Relaxed structures from a DFT study of an ordered monolayer of the thiol C11H25NS (R-SH → RS* + ½ H2, R = 11-aminoundecyl) on bare Rh(111)

They can include metastable forms, forms that only their symmetry keeps from distorting, and reference structures, such as a clean host or a free molecule. Many lattices were held, and may come from another functional. Learned potentials proposed many of the starting structures, and made any amorphous part.

A slab (11 C, 24 H, 1 N, 12 Rh and 1 S atoms), relaxed in rev-vdW-DF2 with the first 6 atoms held:
49
Lattice="0 4.6394 0 -4.0178 -2.3197 0 0 0 42" pbc="T T F"
Rh -1.339 -0.773 1
Rh -2.679 1.546 1
Rh 0 1.546 1
Rh -2.679 -1.547 3.187
Rh -1.339 0.773 3.187
Rh 0 3.093 3.187
Rh -2.679 0.001 5.34
Rh -4.017 -2.315 5.38
Rh -1.342 2.317 5.381
Rh -1.337 3.865 7.507
Rh -0.002 1.542 7.607
Rh -2.676 1.551 7.607
S -3.091 0.238 9.432
H -1.231 2.769 10.546
H -0.308 4.303 10.601
C -0.239 3.211 10.736
H -3.573 -0.602 12.136
C -3.688 0.5 12.094
H -2.666 0.914 12.194
H -0.637 -0.256 13.25
H -1.543 2.865 13.192
C -0.521 3.282 13.28
H -3.785 -0.555 14.624
C -3.921 0.545 14.615
H -2.901 0.972 14.691
H -0.857 -0.262 15.843
H -1.729 2.84 15.783
C -0.713 3.278 15.844
H -3.933 -0.569 17.151
H -3.048 0.959 17.205
C -0.052 2.851 17.154
H -0.963 -0.28 18.412
H -1.854 2.835 18.357
C -0.832 3.259 18.403
H -3.149 0.916 19.742
H -0.033 1.718 19.696
C -0.157 2.819 19.703
H -1.949 2.829 20.919
H -1.031 -0.301 20.971
C -0.919 3.236 20.96
C -0.242 2.773 22.249
H -3.22 0.838 22.277
H -0.159 1.669 22.256
H -1.029 -0.311 23.525
H -2.013 2.848 23.489
C -0.971 3.218 23.511
N -0.319 2.656 24.704
H -3.366 0.663 24.753
H -0.777 2.999 25.552

A slab (11 C, 24 H, 1 N, 12 Rh and 1 S atoms), relaxed in rev-vdW-DF2 with the first 6 atoms held:
49
Lattice="0 4.6394 0 -4.0178 -2.3197 0 0 0 42" pbc="T T F"
Rh -1.339 -0.773 1
Rh -2.679 1.546 1
Rh 0 1.546 1
Rh -2.679 -1.547 3.187
Rh -1.339 0.773 3.187
Rh 0 3.093 3.187
Rh -2.672 -0.013 5.352
Rh -4.015 2.305 5.371
Rh -1.331 2.307 5.371
Rh -2.674 1.54 7.512
Rh -4.015 -0.762 7.602
Rh -1.336 -0.761 7.604
S -2.675 -1.128 9.426
H -3.563 0.832 10.576
H -1.773 0.821 10.587
C -2.673 0.204 10.741
C -2.688 -0.491 12.096
H -3.574 -1.153 12.156
H -1.807 3.481 12.174
H -3.583 1.142 13.21
H -1.814 1.143 13.228
C -2.699 0.478 13.281
C -2.713 -0.257 14.622
H -3.596 -0.926 14.66
H -1.831 -0.927 14.677
C -2.723 0.66 15.844
H -3.605 1.33 15.8
H -1.837 1.325 15.816
H -3.625 -0.782 17.181
H -1.859 -0.795 17.192
C -2.737 -0.118 17.16
C -2.737 0.762 18.41
H -3.61 1.445 18.384
H -1.842 1.416 18.403
H -3.665 -0.699 19.707
H -1.9 -0.744 19.72
C -2.766 -0.051 19.704
C -2.753 0.799 20.974
H -1.842 1.429 20.986
H -3.607 1.505 20.954
C -2.819 -0.04 22.249
H -1.98 -0.766 22.257
H -3.746 -0.645 22.253
C -2.773 0.79 23.528
H -3.586 1.538 23.514
H -1.817 1.357 23.559
N -2.972 -0.072 24.704
H -2.216 -0.762 24.76
H -2.915 0.483 25.562

A slab (11 C, 24 H, 1 N, 12 Rh and 1 S atoms), relaxed in rev-vdW-DF2 with the first 6 atoms held:
49
Lattice="0 4.6394 0 -4.0178 -2.3197 0 0 0 42" pbc="T T F"
Rh -1.339 -0.773 1
Rh -2.679 1.546 1
Rh 0 1.546 1
Rh -2.679 -1.547 3.187
Rh -1.339 0.773 3.187
Rh 0 3.093 3.187
Rh -1.332 2.318 5.341
Rh -4.015 -2.317 5.382
Rh -2.671 -0.006 5.38
Rh -2.678 1.542 7.509
Rh -4.013 -0.78 7.611
Rh -1.339 -0.771 7.605
S -0.936 2.553 9.433
H -2.817 0.444 10.587
H -3.706 1.998 10.559
C -3.802 0.914 10.737
C -0.396 2.91 12.094
H -0.538 1.814 12.176
H -1.411 3.35 12.15
H -2.568 0.644 13.24
H -3.451 2.177 13.226
C -3.586 1.079 13.287
C -0.226 3.03 14.617
H -1.248 3.458 14.648
H -0.364 1.93 14.658
H -2.444 0.752 15.825
H -3.354 2.268 15.835
C -3.471 1.166 15.854
H -0.22 1.959 17.177
C -0.136 3.064 17.156
H -1.178 3.442 17.16
H -2.384 0.91 18.402
C -3.446 1.224 18.423
H -3.432 2.332 18.436
H -3.986 -0.399 19.736
C -0.084 3.021 19.702
H -1.176 3.207 19.661
H -2.434 1.322 20.94
C -3.539 1.316 20.985
H -3.849 2.377 21.038
H -1.051 2.654 22.179
H -3.456 -0.381 22.322
C -3.994 0.585 22.251
H -0.394 -0.048 23.531
C -3.769 1.372 23.538
H -2.718 1.728 23.584
N -0.135 2.877 24.703
H -3.498 -0.225 24.805
H -0.052 3.428 25.561

A slab (22 C, 48 H, 2 N, 28 Rh and 2 S atoms), relaxed in rev-vdW-DF2 with the first 14 atoms held:
102
Lattice="-6.6964 -6.9591 0 4.0178 -2.3197 0 0 0 42" pbc="T T F"
Rh -2.678 -7.732 1
Rh -4.018 -5.413 1
Rh -1.339 -5.413 1
Rh -2.679 -3.093 1
Rh 0 -3.093 1
Rh 2.679 -3.093 1
Rh 1.339 -0.773 1
Rh -5.357 -6.186 3.187
Rh -2.678 -6.186 3.187
Rh 0 -6.186 3.187
Rh -1.339 -3.866 3.187
Rh 1.339 -3.866 3.187
Rh 0 -1.546 3.187
Rh 2.679 -1.546 3.187
Rh -1.341 -6.966 5.343
Rh -4.021 -6.971 5.357
Rh -2.674 -4.64 5.35
Rh 0 -4.645 5.374
Rh -1.335 -2.324 5.373
Rh 1.333 -2.329 5.355
Rh 4.008 -2.327 5.391
Rh -5.37 -7.713 7.509
Rh -4.009 -5.412 7.499
Rh -2.667 -3.115 7.509
Rh -2.679 -7.74 7.624
Rh -1.342 -5.398 7.604
Rh -0.002 -3.088 7.617
Rh 2.677 -3.079 7.625
S -1.717 -6.702 9.433
S 1.324 -3.334 9.479
H 1.322 -0.906 9.795
H -3.903 -6.123 10.344
H -2.907 -3.927 10.548
C 1.457 -1.779 10.474
C -2.876 -6.079 10.736
H 2.499 -1.758 10.837
H -0.57 -1.743 11.219
C -2.55 -4.688 11.266
H -1.457 -4.549 11.353
H -2.774 -6.829 11.54
C 0.46 -1.719 11.622
H -6.092 -6.528 11.782
H 0.573 -2.611 12.265
C 0.69 -0.45 12.448
H -4.283 -4.82 12.559
H 0.27 -4.743 12.601
C -3.22 -4.517 12.636
H -4.962 -7.4 12.815
C 0.86 -5.433 13.232
H -2.118 -2.735 13.207
H -2.755 -5.23 13.346
H 2.714 -2.593 13.284
C -0.254 -0.29 13.637
H -2.729 -7.419 13.788
H -0.17 -1.175 14.297
C -2.642 -8.305 14.448
H -0.541 -3.435 14.642
H -0.651 -5.921 14.702
C 0.331 -5.409 14.669
H -5.606 -6.003 14.787
H 1.141 -3.466 15.186
H -4.614 -8.11 15.317
C 0.178 -4.009 15.258
H -3.013 -3.688 15.313
C -3.559 -8.124 15.655
H -3.375 -5.971 15.797
H 3.229 -2.045 16.32
C -3.269 -6.855 16.456
H -1.252 -2.074 16.648
C -0.296 -4.009 16.713
H -2.213 -6.864 16.787
H -1.242 -4.579 16.793
H 0.438 -2.026 17.16
H -5.239 -6.707 17.333
H 0.438 -4.552 17.341
C -0.502 -2.602 17.27
C -4.183 -6.702 17.67
H -4.085 -4.546 17.871
H -4.067 -7.589 18.323
C -3.931 -5.444 18.501
H 2.113 -2.948 18.614
C -0.947 -2.559 18.733
H -2.872 -5.421 18.82
H -1.891 -3.124 18.853
H -0.203 -0.55 19.074
C 2.885 -3.446 19.232
H -1.878 -7.799 19.41
H -0.2 -3.083 19.362
C -4.839 -5.388 19.728
H -0.918 -5.563 19.937
H -4.636 -6.261 20.375
C -0.686 -6.448 20.572
H 1.518 -1.517 20.61
C 2.488 -3.336 20.701
H -3.652 -4.011 20.899
H 1.577 -3.949 20.88
N 2.332 -1.924 21.081
H -0.734 -1.45 21.334
H -2.474 -6.883 21.506
N -1.532 -6.568 21.762
H 2.166 -1.829 22.086
H -1.622 -5.683 22.263

A slab (22 C, 48 H, 2 N, 28 Rh and 2 S atoms), relaxed in rev-vdW-DF2 with the first 14 atoms held:
102
Lattice="-6.6964 -6.9591 0 4.0178 -2.3197 0 0 0 42" pbc="T T F"
Rh -2.678 -7.732 1
Rh -4.018 -5.413 1
Rh -1.339 -5.413 1
Rh -2.679 -3.093 1
Rh 0 -3.093 1
Rh 2.679 -3.093 1
Rh 1.339 -0.773 1
Rh -5.357 -6.186 3.187
Rh -2.678 -6.186 3.187
Rh 0 -6.186 3.187
Rh -1.339 -3.866 3.187
Rh 1.339 -3.866 3.187
Rh 0 -1.546 3.187
Rh 2.679 -1.546 3.187
Rh -4.017 -6.953 5.35
Rh 1.341 -2.322 5.343
Rh -6.685 -6.961 5.372
Rh -1.345 -6.951 5.391
Rh -2.677 -4.632 5.355
Rh 0.006 -4.64 5.373
Rh -1.333 -2.319 5.373
Rh -4.043 -5.39 7.505
Rh -0.001 -3.103 7.507
Rh -2.627 -7.703 7.6
Rh -1.356 -5.41 7.641
Rh -2.69 -3.1 7.625
Rh 2.666 -3.149 7.583
Rh 1.32 -0.774 7.581
S 2.684 -1.581 9.182
S -1.868 -4.136 9.505
H -3.991 -5.34 9.8
C -3.177 -5.013 10.486
H 0.324 -1.878 10.783
H -2.678 -5.922 10.868
C 2.463 -1.685 11.003
H 1.145 -3.396 11.148
H -0.233 -5.599 11.193
H -4.164 -7.602 11.356
C 1.137 -2.318 11.394
H 3.331 -2.249 11.386
C -3.752 -4.171 11.618
H -1.519 -7.701 11.764
H -2.939 -3.802 12.271
C -4.745 -5.002 12.441
H -4.226 -5.899 12.831
H -1.28 -2.218 12.753
C 0.873 -2.084 12.884
H 0.908 -0.995 13.088
H -0.494 -3.728 13.226
H -1.91 -5.692 13.252
C -0.463 -2.632 13.375
H 1.692 -2.527 13.482
C -1.369 -6.586 13.618
H -3.13 -7.843 13.746
H -0.577 -6.208 14.292
C -2.328 -7.475 14.415
H -5.803 -6.058 14.758
H 1.148 -4.732 14.76
C -0.713 -2.297 14.846
H -0.668 -1.198 14.98
H -3.497 -5.873 15.287
H -2.086 -3.915 15.264
C -2.046 -2.815 15.381
H 0.112 -2.709 15.461
C -2.957 -6.78 15.623
H -4.723 -8.029 15.736
H -2.156 -6.422 16.298
C -3.916 -7.676 16.408
H -3.379 -8.587 16.738
H -0.426 -4.907 16.775
C -2.288 -2.449 16.845
H 1.762 -3.667 16.957
H -5.063 -6.068 17.291
H -3.637 -4.08 17.274
C 0.407 -5.299 17.392
H -1.456 -2.842 17.461
C -4.533 -6.983 17.624
H 0.379 -1.243 17.729
H -3.73 -6.636 18.302
C 1.19 -0.908 18.404
H 1.71 -1.83 18.729
H -1.993 -5.205 18.802
C 0.163 -4.944 18.859
H 0.146 -3.843 18.976
H -2.599 -8.554 19.284
H -1.082 -6.645 19.298
C -1.13 -5.545 19.405
H 1.014 -5.302 19.469
C -6.117 -7.165 19.619
H -1.211 -1.412 19.638
H -5.313 -6.845 20.312
C -0.447 -1.069 20.36
H 0.037 -1.982 20.751
C -1.384 -5.208 20.869
H -1.546 -4.121 20.984
H 2.515 -1.825 21.197
N -2.597 -5.898 21.348
H -2.428 -6.91 21.357
H -0.476 -5.46 21.457
N 2.873 -2.743 21.478
H -2.795 -5.631 22.316
H 3.509 -2.589 22.264

A slab (22 C, 48 H, 2 N, 28 Rh and 2 S atoms), relaxed in rev-vdW-DF2 with the first 14 atoms held:
102
Lattice="-6.6964 -6.9591 0 4.0178 -2.3197 0 0 0 42" pbc="T T F"
Rh -2.678 -7.732 1
Rh -4.018 -5.413 1
Rh -1.339 -5.413 1
Rh -2.679 -3.093 1
Rh 0 -3.093 1
Rh 2.679 -3.093 1
Rh 1.339 -0.773 1
Rh -5.357 -6.186 3.187
Rh -2.678 -6.186 3.187
Rh 0 -6.186 3.187
Rh -1.339 -3.866 3.187
Rh 1.339 -3.866 3.187
Rh 0 -1.546 3.187
Rh 2.679 -1.546 3.187
Rh 1.338 -2.331 5.341
Rh -6.687 -6.962 5.353
Rh -4.012 -6.965 5.359
Rh -1.332 -6.964 5.376
Rh -2.682 -4.648 5.353
Rh -0.009 -4.642 5.396
Rh -1.344 -2.325 5.364
Rh -2.66 -7.758 7.507
Rh -2.697 -3.079 7.513
Rh 2.68 -3.098 7.525
Rh -4.023 -5.425 7.607
Rh -1.342 -5.39 7.633
Rh -0.026 -3.101 7.633
Rh 1.35 -0.779 7.57
S 1.065 -2.137 9.401
S -2.698 -5.693 9.471
H -2.956 -3.29 9.894
H -0.062 -0.107 10.161
C -2.928 -4.193 10.541
C 0.336 -0.985 10.691
H -3.937 -4.319 10.975
H -4.37 -7.226 11.102
H -0.885 -3.849 11.137
H -0.498 -1.521 11.17
C -1.859 -4.07 11.615
C -5.257 -7.569 11.67
H -1.926 -7.873 12.063
H -1.737 -5.036 12.144
H 1.61 -4.346 12.079
H 1.758 -1.505 12.238
C -5.687 -6.464 12.641
C -2.229 -2.976 12.623
H -3.672 -5.85 13.139
H 0.822 -5.553 13.097
H -2.595 -9.084 13.168
H -0.208 -2.489 13.239
C -4.599 -6.145 13.667
C -1.176 -2.754 13.708
H -1.193 -6.435 14.121
H -4.343 -7.07 14.223
H -0.995 -3.704 14.249
H 2.225 -3.048 14.152
C -0.973 -7.376 14.665
C -1.575 -1.665 14.704
H -1.918 -7.66 15.167
H -2.969 -4.51 15.222
H 1.492 -4.267 15.196
H 0.436 -1.106 15.274
C -3.916 -4.795 15.721
C -0.514 -1.389 15.768
H -0.494 -5.089 16.201
H 2.871 -1.684 16.195
H -3.696 -5.74 16.257
H -0.297 -2.323 16.323
C -0.285 -6.039 16.734
C 3.096 -2.615 16.754
H -1.238 -6.319 17.223
H 2.149 -2.902 17.25
H -5.61 -6.676 17.318
H -2.28 -3.206 17.312
C -6.557 -6.966 17.814
C -3.236 -3.477 17.802
H -3.176 -7.261 18.241
H -3.035 -4.424 18.341
H 0.208 -3.765 18.266
H 0.364 -0.938 18.371
C -2.951 -8.192 18.8
C 0.399 -4.713 18.809
H -3.899 -8.479 19.293
H -0.555 -4.983 19.297
H -4.956 -5.283 19.36
H -1.585 -1.936 19.404
C -1.882 -7.898 19.853
C 1.46 -4.487 19.884
H -2.534 -5.879 20.264
H 0.863 -2.445 20.26
H -5.669 -6.505 20.417
H -2.412 -3.095 20.465
C -2.286 -6.797 20.828
C 1.096 -3.363 20.848
H -3.222 -7.099 21.35
H 0.17 -3.626 21.387
H 3.006 -2.808 21.395
N -1.178 -6.473 21.736
N 2.157 -3.165 21.844
H -0.971 -7.266 22.349
H -1.422 -5.685 22.342
H 1.875 -2.474 22.543

A slab (11 C, 24 H, 1 N, 16 Rh and 1 S atoms), relaxed in rev-vdW-DF2 with the first 8 atoms held:
53
Lattice="2.6785 4.6394 0 -5.3571 0 0 0 0 42" pbc="T T F"
Rh -2.679 1.546 1
Rh 0 1.546 1
Rh -1.339 3.866 1
Rh 1.339 3.866 1
Rh -4.018 0.773 3.187
Rh -1.339 0.773 3.187
Rh -2.679 3.093 3.187
Rh 0 3.093 3.187
Rh -5.354 0.002 5.359
Rh -1.343 2.321 5.363
Rh 1.338 2.317 5.358
Rh 0.003 4.637 5.394
Rh 0.021 1.535 7.526
Rh 1.327 3.874 7.502
Rh -2.684 1.537 7.63
Rh -1.334 3.874 7.639
S -1.859 2.608 9.471
H 1.541 4.016 9.959
H 0.785 1.706 10.458
C -3.174 3.336 10.557
C -3.993 2.245 11.232
H -2.618 3.948 11.29
H -3.317 1.502 11.699
H -0.208 3.608 11.823
H -1.097 1.301 12.176
C 0.425 2.828 12.291
C -0.467 1.777 12.951
H 1.024 3.343 13.068
H 0.166 0.97 13.372
H -1.976 3.168 13.644
H -2.915 0.853 13.952
C -1.352 2.35 14.058
C -2.259 1.31 14.717
H -0.713 2.821 14.83
H -1.637 0.483 15.113
H -3.73 2.718 15.453
H -4.696 0.408 15.726
C -3.117 1.882 15.847
C -4.034 0.847 16.498
H -2.458 2.329 16.616
H -3.427 0.012 16.896
H -0.105 2.29 17.263
H 1.521 4.637 17.45
C 0.472 1.42 17.631
C -0.483 0.391 18.233
H -4.216 1.808 18.422
H -2.57 4.171 18.605
H -1.878 1.84 19.02
C -1.328 0.948 19.372
N 0.361 4.594 19.817
H 0.828 3.717 20.066
H -0.651 1.297 20.184
H -2.809 0.275 20.655

A slab (11 C, 24 H, 1 N, 16 Rh and 1 S atoms), relaxed in rev-vdW-DF2 with the first 8 atoms held:
53
Lattice="-2.6785 -4.6394 0 4.0178 -2.3197 0 0 0 42" pbc="T T F"
Rh 1.339 -5.413 1
Rh 0 -3.093 1
Rh 2.679 -3.093 1
Rh 1.339 -0.773 1
Rh -1.339 -3.866 3.187
Rh 1.339 -3.866 3.187
Rh 0 -1.547 3.187
Rh 2.679 -1.547 3.187
Rh 0.007 -4.641 5.373
Rh -1.339 -2.331 5.354
Rh 1.337 -2.322 5.363
Rh -0.001 -0.003 5.358
Rh 2.667 -3.07 7.523
Rh 1.352 -0.806 7.499
Rh 1.339 -5.428 7.605
Rh 0.007 -3.079 7.606
S -1.344 -2.94 9.456
H -1.036 -5.357 9.815
C -1.254 -4.487 10.475
H 3.334 -2.583 10.579
H -0.37 -4.341 11.124
C -2.524 -4.718 11.278
H 0.615 -2.157 11.645
H 1.238 -6.127 11.853
C 0.316 -1.266 12.23
H 2.25 -4.148 12.332
H 1.152 -1.064 12.929
C 3.072 -3.903 13.033
H -0.392 -3.63 13.473
H 2.743 -3 13.582
C -0.74 -2.732 14.021
H 1.214 -5.698 14.15
H 0.084 -2.469 14.714
C 2.034 -5.408 14.836
H -1.362 -5.108 15.307
H 1.672 -4.508 15.371
C -1.739 -4.213 15.841
H 2.91 -2.585 15.963
H -0.927 -3.914 16.533
C 3.72 -2.274 16.653
H 0.351 -1.961 17.133
H 0.655 -6.018 17.178
C -0.042 -1.072 17.665
H 1.926 -4.077 17.771
H 0.761 -0.759 18.36
C 2.736 -3.781 18.468
H -0.604 -3.466 18.899
H 2.349 -2.908 19.027
C -1.027 -2.598 19.452
H 1.064 -5.645 19.588
N 1.772 -5.236 20.205
H -0.252 -2.296 20.177
H -2.053 -3.607 20.934

A slab (11 C, 24 H, 1 N, 16 Rh and 1 S atoms), relaxed in rev-vdW-DF2 with the first 8 atoms held:
53
Lattice="2.6785 4.6394 0 -5.3571 0 0 0 0 42" pbc="T T F"
Rh -2.679 1.546 1
Rh 0 1.546 1
Rh -1.339 3.866 1
Rh 1.339 3.866 1
Rh -4.018 0.773 3.187
Rh -1.339 0.773 3.187
Rh -2.679 3.093 3.187
Rh 0 3.093 3.187
Rh -5.354 0 5.397
Rh -4.015 2.319 5.356
Rh -1.341 2.314 5.351
Rh 0 4.632 5.368
Rh 0 1.536 7.506
Rh -2.68 1.577 7.517
Rh -1.346 3.871 7.625
Rh 1.346 3.895 7.645
S -0.001 3.672 9.483
H -2.929 1.46 9.847
H -5.067 0.261 10.51
C -2.941 0.568 10.51
H -2.076 0.636 11.193
C -4.266 0.437 11.255
H -4.496 1.408 11.735
H -1.243 3.019 11.838
H 1.688 3.436 12.19
C -1.578 3.965 12.307
C -2.937 3.732 12.966
H -0.826 4.205 13.084
H -0.634 0.043 13.397
H -2.5 1.72 13.628
H 0.389 2.072 13.967
C -2.887 2.665 14.06
C 1.123 2.398 14.729
H -2.15 2.967 14.83
H 0.726 3.346 15.144
H -3.755 0.408 15.432
H -0.876 0.739 15.739
C -4.161 1.354 15.844
C -0.152 1.076 16.507
H -3.435 1.685 16.611
H -0.563 2.025 16.906
H -2.355 3.734 17.226
H 0.522 4.061 17.491
C -0.087 0.041 17.631
C 1.229 4.413 18.268
H -4.731 0.375 18.408
H -1.877 0.715 18.663
H -3.619 2.453 19.024
H -0.687 2.769 19.276
C 1.275 3.393 19.401
N -0.066 3.197 19.969
H 1.934 3.765 20.204
H -0.035 2.557 20.766
